Relaxed structures from a DFT study of CH2CHCH2 adsorbed on Al-terminated Ni2Al3(10-11)

They can include metastable forms and reference structures, such as a clean host or a free molecule. Learned potentials proposed many of the starting structures, and made any amorphous part.

A slab (Al60C3H5Ni30), relaxed in rev-vdW-DF2 with the first 50 atoms held:
98
Lattice="11.7163 0 0 -5.5533 10.3166 0 0 0 25" pbc="T T F"
Al 5.361 1.13 6
Al 1.908 3.193 6
Al -1.546 5.256 6
Al 6.716 7.32 6
Al 3.262 9.383 6
Al 2.685 0.572 6.107
Al 8.154 1.882 6.054
Al -0.769 2.635 6.107
Al 4.7 3.946 6.054
Al 7.493 4.698 6.107
Al 1.246 6.009 6.054
Al 4.039 6.762 6.107
Al -2.208 8.072 6.054
Al 0.585 8.825 6.107
Al 6.055 10.136 6.054
Ni 9.837 0.777 7.418
Ni 6.383 2.841 7.418
Ni 2.929 4.904 7.418
Ni -0.524 6.967 7.418
Ni -3.978 9.031 7.418
Ni 7.162 0.221 7.528
Ni 3.708 2.284 7.528
Ni 0.254 4.348 7.528
Ni -3.2 6.411 7.528
Ni 5.063 8.474 7.528
Al 2.598 0.427 8.839
Al -0.856 2.49 8.839
Al 7.407 4.553 8.839
Al 3.953 6.617 8.839
Al 0.499 8.68 8.839
Al 5.391 1.179 8.892
Al 8.184 1.932 8.946
Al 1.937 3.243 8.892
Al 4.73 3.995 8.946
Al -1.517 5.306 8.892
Al 1.276 6.059 8.946
Al 6.746 7.369 8.892
Al -2.178 8.122 8.946
Al 3.292 9.433 8.892
Al 6.085 10.185 8.946
Ni 7.074 0.074 10.257
Ni 3.62 2.138 10.257
Ni 0.166 4.201 10.257
Ni -3.287 6.264 10.257
Ni 4.975 8.328 10.257
Ni 0.945 1.582 10.366
Ni 9.207 3.645 10.366
Ni 5.753 5.708 10.366
Ni 2.299 7.771 10.366
Ni -1.155 9.835 10.366
Al 8.137 1.801 11.642
Al 4.67 3.855 11.649
Al 1.181 5.939 11.649
Al -2.271 8.019 11.642
Al 1.978 3.311 11.69
Al 7.434 4.564 11.711
Al 3.979 6.66 11.717
Al 0.496 8.709 11.711
Al 5.992 10.03 11.69
Al 2.642 0.49 11.783
Al 5.446 1.216 11.761
Al -0.821 2.558 11.783
Al -1.51 5.371 11.76
Al 6.782 7.406 11.751
Al 3.307 9.482 11.751
Ni 0.839 1.404 13.125
Ni 9.905 0.836 13.234
Ni 2.991 5.007 13.226
Ni 5.647 5.519 13.198
Ni 2.183 7.588 13.198
Ni -3.959 9.118 13.234
Ni 6.45 2.933 13.259
Ni 9.12 3.433 13.274
Ni -0.475 7.07 13.259
Ni -1.3 9.658 13.274
Al 1.895 3.173 14.31
Al 5.269 1.163 14.444
Al 7.969 1.532 14.383
Al 4.536 3.695 14.434
Al 7.572 4.821 14.439
Al -1.473 5.19 14.444
Al 1.103 5.745 14.433
Al 6.633 7.365 14.427
Al -2.428 7.743 14.383
Al 0.657 8.952 14.439
Al 3.341 9.331 14.427
Al 4.057 6.79 14.49
Al 2.573 0.526 14.723
Al -0.757 2.515 14.723
Al 5.981 10.012 14.692
C 0.27 0.453 16.547
C 1.804 0.491 16.616
C -0.421 1.822 16.616
H 10.295 1.724 17.074
H -3.363 9.878 17.072
H 2.176 1.33 17.232
H 0.144 2.547 17.23
H 6.025 10.086 17.314

A slab (Al60C3H5Ni30), relaxed in rev-vdW-DF2 with the first 50 atoms held:
98
Lattice="11.7163 0 0 -5.5533 10.3166 0 0 0 25" pbc="T T F"
Al 5.361 1.13 6
Al 1.908 3.193 6
Al -1.546 5.256 6
Al 6.716 7.32 6
Al 3.262 9.383 6
Al 2.685 0.572 6.107
Al 8.154 1.882 6.054
Al -0.769 2.635 6.107
Al 4.7 3.946 6.054
Al 7.493 4.698 6.107
Al 1.246 6.009 6.054
Al 4.039 6.762 6.107
Al -2.208 8.072 6.054
Al 0.585 8.825 6.107
Al 6.055 10.136 6.054
Ni 9.837 0.777 7.418
Ni 6.383 2.841 7.418
Ni 2.929 4.904 7.418
Ni -0.524 6.967 7.418
Ni -3.978 9.031 7.418
Ni 7.162 0.221 7.528
Ni 3.708 2.284 7.528
Ni 0.254 4.348 7.528
Ni -3.2 6.411 7.528
Ni 5.063 8.474 7.528
Al 2.598 0.427 8.839
Al -0.856 2.49 8.839
Al 7.407 4.553 8.839
Al 3.953 6.617 8.839
Al 0.499 8.68 8.839
Al 5.391 1.179 8.892
Al 8.184 1.932 8.946
Al 1.937 3.243 8.892
Al 4.73 3.995 8.946
Al -1.517 5.306 8.892
Al 1.276 6.059 8.946
Al 6.746 7.369 8.892
Al -2.178 8.122 8.946
Al 3.292 9.433 8.892
Al 6.085 10.185 8.946
Ni 7.074 0.074 10.257
Ni 3.62 2.138 10.257
Ni 0.166 4.201 10.257
Ni -3.287 6.264 10.257
Ni 4.975 8.328 10.257
Ni 0.945 1.582 10.366
Ni 9.207 3.645 10.366
Ni 5.753 5.708 10.366
Ni 2.299 7.771 10.366
Ni -1.155 9.835 10.366
Al 4.669 3.86 11.642
Al 1.194 5.921 11.647
Al -2.262 7.997 11.632
Al 6 10.067 11.636
Al 2.606 0.453 11.714
Al 8.098 1.784 11.694
Al 1.982 3.286 11.747
Al 7.425 4.566 11.716
Al -1.501 5.36 11.742
Al 3.964 6.634 11.702
Al 0.522 8.721 11.728
Al 3.329 9.476 11.745
Al 5.412 1.228 11.755
Al -0.829 2.528 11.755
Al 6.766 7.411 11.775
Ni 0.83 1.39 13.223
Ni 9.124 3.447 13.223
Ni 5.641 5.528 13.202
Ni -0.471 7.05 13.241
Ni 2.179 7.579 13.196
Ni -1.27 9.643 13.189
Ni 9.843 0.881 13.282
Ni 6.459 2.909 13.285
Ni 2.999 4.991 13.26
Ni -3.936 9.118 13.272
Al 5.424 1.064 14.434
Al 1.885 3.192 14.423
Al 4.541 3.631 14.403
Al 7.553 4.779 14.445
Al -1.512 5.216 14.409
Al 1.093 5.736 14.438
Al 4.087 6.88 14.441
Al -2.375 7.773 14.396
Al 3.152 9.422 14.409
Al 5.828 9.818 14.369
Al 2.751 0.661 14.457
Al 6.713 7.296 14.485
Al 0.58 8.833 14.517
Al -0.753 2.583 14.645
Al 8.057 1.764 14.683
C 8.301 1.858 16.848
C -0.928 2.289 16.797
H 11.029 1.232 16.955
C 9.441 2.679 16.965
H 8.421 0.795 17.082
H 9.258 3.758 17.052
H 7.352 2.288 17.185
H -0.169 2.982 17.171

A slab (Al60C3H5Ni30), relaxed in rev-vdW-DF2 with the first 50 atoms held:
98
Lattice="11.7163 0 0 -5.5533 10.3166 0 0 0 25" pbc="T T F"
Al 5.361 1.13 6
Al 1.908 3.193 6
Al -1.546 5.256 6
Al 6.716 7.32 6
Al 3.262 9.383 6
Al 2.685 0.572 6.107
Al 8.154 1.882 6.054
Al -0.769 2.635 6.107
Al 4.7 3.946 6.054
Al 7.493 4.698 6.107
Al 1.246 6.009 6.054
Al 4.039 6.762 6.107
Al -2.208 8.072 6.054
Al 0.585 8.825 6.107
Al 6.055 10.136 6.054
Ni 9.837 0.777 7.418
Ni 6.383 2.841 7.418
Ni 2.929 4.904 7.418
Ni -0.524 6.967 7.418
Ni -3.978 9.031 7.418
Ni 7.162 0.221 7.528
Ni 3.708 2.284 7.528
Ni 0.254 4.348 7.528
Ni -3.2 6.411 7.528
Ni 5.063 8.474 7.528
Al 2.598 0.427 8.839
Al -0.856 2.49 8.839
Al 7.407 4.553 8.839
Al 3.953 6.617 8.839
Al 0.499 8.68 8.839
Al 5.391 1.179 8.892
Al 8.184 1.932 8.946
Al 1.937 3.243 8.892
Al 4.73 3.995 8.946
Al -1.517 5.306 8.892
Al 1.276 6.059 8.946
Al 6.746 7.369 8.892
Al -2.178 8.122 8.946
Al 3.292 9.433 8.892
Al 6.085 10.185 8.946
Ni 7.074 0.074 10.257
Ni 3.62 2.138 10.257
Ni 0.166 4.201 10.257
Ni -3.287 6.264 10.257
Ni 4.975 8.328 10.257
Ni 0.945 1.582 10.366
Ni 9.207 3.645 10.366
Ni 5.753 5.708 10.366
Ni 2.299 7.771 10.366
Ni -1.155 9.835 10.366
Al 8.111 1.795 11.628
Al 4.631 3.863 11.647
Al -2.26 7.989 11.64
Al 5.998 10.061 11.638
Al 2.611 0.457 11.715
Al 7.433 4.577 11.708
Al -1.486 5.384 11.694
Al 1.202 5.897 11.703
Al 3.956 6.628 11.704
Al 0.509 8.691 11.697
Al 5.42 1.223 11.756
Al -0.824 2.549 11.766
Al 1.956 3.267 11.843
Al 6.768 7.413 11.752
Al 3.308 9.466 11.773
Ni 5.677 5.542 13.143
Ni 0.824 1.413 13.209
Ni 6.42 2.93 13.245
Ni 9.093 3.433 13.197
Ni 2.192 7.598 13.205
Ni -3.922 9.083 13.244
Ni -1.267 9.662 13.17
Ni 9.874 0.843 13.255
Ni 2.955 4.997 13.273
Ni -0.445 7.054 13.253
Al -1.54 5.24 14.328
Al 5.239 1.183 14.448
Al 7.936 1.567 14.391
Al 4.586 3.796 14.433
Al 6.75 7.27 14.45
Al -2.322 7.813 14.423
Al 0.625 8.949 14.445
Al 5.914 9.86 14.404
Al 2.666 0.558 14.472
Al 7.538 4.729 14.468
Al 4.098 6.792 14.451
Al 3.274 9.345 14.473
Al -0.835 2.566 14.626
Al 2.007 3.125 14.654
Al 1.169 5.916 14.673
C -0.206 2.951 16.507
C 1.18 3.613 16.471
C 1.151 5.149 16.543
H -0.124 1.938 16.945
H 2.095 5.518 16.986
H -0.931 3.511 17.127
H 0.327 5.525 17.179
H 1.82 3.203 17.274

A slab (Al60C3H5Ni30), relaxed in rev-vdW-DF2 with the first 50 atoms held:
98
Lattice="11.7163 0 0 -5.5533 10.3166 0 0 0 25" pbc="T T F"
Al 5.361 1.13 6
Al 1.908 3.193 6
Al -1.546 5.256 6
Al 6.716 7.32 6
Al 3.262 9.383 6
Al 2.685 0.572 6.107
Al 8.154 1.882 6.054
Al -0.769 2.635 6.107
Al 4.7 3.946 6.054
Al 7.493 4.698 6.107
Al 1.246 6.009 6.054
Al 4.039 6.762 6.107
Al -2.208 8.072 6.054
Al 0.585 8.825 6.107
Al 6.055 10.136 6.054
Ni 9.837 0.777 7.418
Ni 6.383 2.841 7.418
Ni 2.929 4.904 7.418
Ni -0.524 6.967 7.418
Ni -3.978 9.031 7.418
Ni 7.162 0.221 7.528
Ni 3.708 2.284 7.528
Ni 0.254 4.348 7.528
Ni -3.2 6.411 7.528
Ni 5.063 8.474 7.528
Al 2.598 0.427 8.839
Al -0.856 2.49 8.839
Al 7.407 4.553 8.839
Al 3.953 6.617 8.839
Al 0.499 8.68 8.839
Al 5.391 1.179 8.892
Al 8.184 1.932 8.946
Al 1.937 3.243 8.892
Al 4.73 3.995 8.946
Al -1.517 5.306 8.892
Al 1.276 6.059 8.946
Al 6.746 7.369 8.892
Al -2.178 8.122 8.946
Al 3.292 9.433 8.892
Al 6.085 10.185 8.946
Ni 7.074 0.074 10.257
Ni 3.62 2.138 10.257
Ni 0.166 4.201 10.257
Ni -3.287 6.264 10.257
Ni 4.975 8.328 10.257
Ni 0.945 1.582 10.366
Ni 9.207 3.645 10.366
Ni 5.753 5.708 10.366
Ni 2.299 7.771 10.366
Ni -1.155 9.835 10.366
Al 8.113 1.791 11.634
Al 4.653 3.851 11.628
Al -2.244 7.973 11.649
Al 6 10.063 11.635
Al 2.611 0.468 11.72
Al 5.418 1.212 11.75
Al 1.966 3.311 11.719
Al 7.421 4.566 11.689
Al 1.181 5.931 11.652
Al 3.959 6.645 11.689
Al 6.776 7.419 11.749
Al 0.508 8.684 11.725
Al -0.824 2.54 11.768
Al -1.502 5.327 11.844
Al 3.309 9.461 11.77
Ni 5.656 5.545 13.116
Ni 0.817 1.414 13.237
Ni 6.404 2.9 13.225
Ni 9.099 3.454 13.202
Ni 3.009 4.996 13.193
Ni 2.185 7.564 13.24
Ni -3.929 9.116 13.228
Ni -1.262 9.681 13.157
Ni 9.866 0.819 13.258
Ni -0.466 7.002 13.336
Al 7.96 1.601 14.402
Al 2.013 3.153 14.381
Al 4.591 3.781 14.433
Al 7.446 4.67 14.433
Al 1.127 5.679 14.448
Al 4.125 6.814 14.449
Al 6.815 7.236 14.439
Al -2.313 7.931 14.448
Al 5.887 9.803 14.402
Al 2.67 0.568 14.517
Al 5.278 1.15 14.451
Al 0.593 8.893 14.481
Al 3.231 9.347 14.479
Al -0.855 2.521 14.62
Al -1.744 5.347 14.654
C 0.975 4.206 16.038
C -0.376 3.541 16.329
H 1.815 3.536 16.37
C -1.427 4.631 16.519
H 1.176 5.065 16.728
H 9.337 4.212 16.884
H -0.286 2.868 17.206
H -1.103 5.404 17.245

A slab (Al60C3H5Ni30), relaxed in rev-vdW-DF2 with the first 50 atoms held:
98
Lattice="11.7163 0 0 -5.5533 10.3166 0 0 0 25" pbc="T T F"
Al 5.361 1.13 6
Al 1.908 3.193 6
Al -1.546 5.256 6
Al 6.716 7.32 6
Al 3.262 9.383 6
Al 2.685 0.572 6.107
Al 8.154 1.882 6.054
Al -0.769 2.635 6.107
Al 4.7 3.946 6.054
Al 7.493 4.698 6.107
Al 1.246 6.009 6.054
Al 4.039 6.762 6.107
Al -2.208 8.072 6.054
Al 0.585 8.825 6.107
Al 6.055 10.136 6.054
Ni 9.837 0.777 7.418
Ni 6.383 2.841 7.418
Ni 2.929 4.904 7.418
Ni -0.524 6.967 7.418
Ni -3.978 9.031 7.418
Ni 7.162 0.221 7.528
Ni 3.708 2.284 7.528
Ni 0.254 4.348 7.528
Ni -3.2 6.411 7.528
Ni 5.063 8.474 7.528
Al 2.598 0.427 8.839
Al -0.856 2.49 8.839
Al 7.407 4.553 8.839
Al 3.953 6.617 8.839
Al 0.499 8.68 8.839
Al 5.391 1.179 8.892
Al 8.184 1.932 8.946
Al 1.937 3.243 8.892
Al 4.73 3.995 8.946
Al -1.517 5.306 8.892
Al 1.276 6.059 8.946
Al 6.746 7.369 8.892
Al -2.178 8.122 8.946
Al 3.292 9.433 8.892
Al 6.085 10.185 8.946
Ni 7.074 0.074 10.257
Ni 3.62 2.138 10.257
Ni 0.166 4.201 10.257
Ni -3.287 6.264 10.257
Ni 4.975 8.328 10.257
Ni 0.945 1.582 10.366
Ni 9.207 3.645 10.366
Ni 5.753 5.708 10.366
Ni 2.299 7.771 10.366
Ni -1.155 9.835 10.366
Al 8.11 1.796 11.647
Al 4.641 3.88 11.628
Al 1.197 5.926 11.615
Al -2.237 7.989 11.628
Al 6 10.056 11.647
Al 2.625 0.442 11.705
Al 5.406 1.246 11.741
Al -0.841 2.515 11.714
Al 7.407 4.584 11.705
Al 6.797 7.414 11.741
Al 1.957 3.272 11.762
Al -1.5 5.338 11.762
Al 3.996 6.678 11.777
Al 0.532 8.747 11.777
Al 3.313 9.468 11.818
Ni 2.19 7.589 13.131
Ni 0.855 1.395 13.193
Ni 6.443 2.939 13.222
Ni 9.086 3.478 13.193
Ni 2.97 4.946 13.22
Ni -0.507 7.022 13.22
Ni -3.919 9.13 13.222
Ni 9.894 0.873 13.262
Ni 5.589 5.519 13.258
Ni -1.243 9.601 13.258
Al 2.778 0.65 14.445
Al 5.482 1.023 14.408
Al 8.019 1.648 14.429
Al 4.519 3.577 14.381
Al 7.518 4.817 14.446
Al 1.091 5.749 14.359
Al 6.565 7.375 14.408
Al -2.445 7.738 14.381
Al 5.912 9.905 14.428
Al -0.749 2.67 14.473
Al 1.875 3.177 14.464
Al -1.545 5.22 14.464
Al 3.257 9.376 14.61
Al 3.873 6.644 14.695
Al 0.56 8.623 14.695
C 2.829 8.659 16.5
C 3.511 7.274 16.584
C 1.287 8.601 16.584
H 4.481 7.357 17.101
H 0.898 9.495 17.101
H 2.904 6.552 17.165
H 0.94 7.724 17.165
H 3.233 9.336 17.273
